DFT results

Q: What does PBEsol give for ZnBeSe2 (I-42d) (+3% shear strain between [110] and [001]) (remark: without LO-TO splitting)?
A: The highest Γ-point phonon frequency is 525 cm^-1.